| Compound | Space group | Theory | Remark | ω_max(Γ) [cm-1] |
|---|---|---|---|---|
| orthorhombic TiNbSi₂ (titanium niobium silicide) | Immm, no. 71 | PET-OMat-S (machine-learned potential) | without LO-TO splitting | 386 |